Calculated properties

Task: estimate the transition-state theory on PBEsol with r²SCAN+rVV10's prefactor result for a single tantalum adatom at an A-type step, with its square microfacet, on Ir(111) (remark: the same calculation in r2SCAN+rVV10 missed its lab check on barriers).
Answer: terrace hopping rate per path at 25 °C 380 s⁻¹, terrace hopping rate per path at 100 °C 36000 s⁻¹, terrace hopping rate per path at 250 °C 6.4e+06 s⁻¹ and terrace hopping rate per path at 400 °C 1.1e+08 s⁻¹

Task: estimate the transition-state theory on RPBE result for Ta/Ni(100), single adatom at a close-packed step (remark: the same calculation in r2SCAN+rVV10 missed its lab check on barriers; the adatom is metastable, as it's lower once it enters or rearranges the surface).
Answer: terrace hopping rate per path at 25 °C 1.2e-06 s⁻¹, terrace hopping rate per path at 100 °C 0.0057 s⁻¹, terrace hopping rate per path at 250 °C 88 s⁻¹ and terrace hopping rate per path at 400 °C 19000 s⁻¹

Task: estimate the transition-state theory on RPBE with PBEsol's prefactor result for a single Bi adatom at a close-packed step of Ta(110) (remark: the same calculation in r2SCAN+rVV10 missed its lab check on barriers).
Answer: terrace hopping rate per path at 25 °C 1.8e+07 s⁻¹, terrace hopping rate per path at 100 °C 1.7e+08 s⁻¹, terrace hopping rate per path at 250 °C 2.1e+09 s⁻¹ and terrace hopping rate per path at 400 °C 8.7e+09 s⁻¹

Task: estimate the transition-state theory on RPBE with r²SCAN+rVV10's prefactor result for one Mg adatom at the triangular-microfaceted B step of the Al(111) surface (remark: the same calculation in r2SCAN+rVV10 missed its lab check on barriers; only a scale, as the barrier is under 3 kT).
Answer: terrace hopping rate per path at 25 °C 3e+11 s⁻¹, terrace hopping rate per path at 100 °C 4.7e+11 s⁻¹, terrace hopping rate per path at 250 °C 7.7e+11 s⁻¹ and terrace hopping rate per path at 400 °C 1e+12 s⁻¹

Q: What does transition-state theory on RPBE with PBEsol's prefactor give for a single gold adatom at an A-type step, with its square microfacet, on Ti(0001) (remark: the same calculation in r2SCAN+rVV10 missed its lab check on barriers; only a scale, as the barrier is under 3 kT)?
A: The terrace hopping rate per path at 250 °C is 1.4e+11 s⁻¹ and the terrace hopping rate per path at 400 °C is 2.4e+11 s⁻¹.

Task: estimate the transition-state theory on PBEsol with r²SCAN+rVV10's prefactor result for In/Pt(100), single adatom at a close-packed step (remark: the same calculation in r2SCAN+rVV10 missed its lab check on barriers).
Answer: terrace hopping rate per path at 25 °C 110 s⁻¹, terrace hopping rate per path at 100 °C 15000 s⁻¹, terrace hopping rate per path at 250 °C 3.9e+06 s⁻¹ and terrace hopping rate per path at 400 °C 8.4e+07 s⁻¹

Q: What does transition-state theory on RPBE with PBEsol's prefactor give for a single gold adatom at an A-type step, with its square microfacet, on Ru(0001) (remark: the same calculation in r2SCAN+rVV10 missed its lab check on barriers; only a scale, as the barrier is under 3 kT)?
A: The terrace hopping rate per path at 100 °C is 5e+10 s⁻¹, the terrace hopping rate per path at 250 °C is 1.2e+11 s⁻¹ and the terrace hopping rate per path at 400 °C is 1.9e+11 s⁻¹.

Q: What does transition-state theory on r²SCAN+rVV10 give for a single titanium adatom at an A-type step, with its square microfacet, on Mg(0001) (remark: this method missed its lab check on barriers; the search for paths was incomplete; the adatom is metastable, as it's lower once it enters or rearranges the surface; a saddle lies slightly off the traced path)?
A: The terrace hopping rate per path at 25 °C is 3.5e+10 s⁻¹ and the terrace hopping rate per path at 100 °C is 7.7e+10 s⁻¹.

Q: What does transition-state theory on r²SCAN+rVV10 with PBEsol's prefactor give for one Pt adatom at the triangular-microfaceted B step of the Hf(0001) surface (remark: this method missed its lab check on barriers; the slab's magnetism may be an artefact)?
A: The terrace hopping rate per path at 25 °C is 1.9e+07 s⁻¹, the terrace hopping rate per path at 100 °C is 2e+08 s⁻¹, the terrace hopping rate per path at 250 °C is 2.8e+09 s⁻¹ and the terrace hopping rate per path at 400 °C is 1.2e+10 s⁻¹.

Q: What does transition-state theory on PBEsol with r²SCAN+rVV10's prefactor give for a single copper adatom at an A-type step, with its square microfacet, on Re(0001) (remark: the same calculation in r2SCAN+rVV10 missed its lab check on barriers)?
A: The terrace hopping rate per path at 25 °C is 1.7e+09 s⁻¹, the terrace hopping rate per path at 100 °C is 7.3e+09 s⁻¹, the terrace hopping rate per path at 250 °C is 3.8e+10 s⁻¹ and the terrace hopping rate per path at 400 °C is 9.4e+10 s⁻¹.

Q: What does transition-state theory on r²SCAN+rVV10 with PBEsol's prefactor give for a single zinc adatom at an A-type step, with its square microfacet, on Rh(111) (remark: this method missed its lab check on barriers; the slab's magnetism may be an artefact)?
A: The terrace hopping rate per path at 25 °C is 2.6e+10 s⁻¹ and the terrace hopping rate per path at 100 °C is 6.2e+10 s⁻¹.

Task: estimate the transition-state theory on RPBE with r²SCAN+rVV10's prefactor result for a single Sn adatom at a B step (with a triangular microfacet) of Ag(111) (remark: the same calculation in r2SCAN+rVV10 missed its lab check on barriers; the adatom is metastable, as it's lower once it enters or rearranges the surface; only a scale, as the barrier is under 3 kT).
Answer: terrace hopping rate per path at 25 °C 6.2e+11 s⁻¹, terrace hopping rate per path at 100 °C 7.1e+11 s⁻¹, terrace hopping rate per path at 250 °C 8.5e+11 s⁻¹ and terrace hopping rate per path at 400 °C 9.3e+11 s⁻¹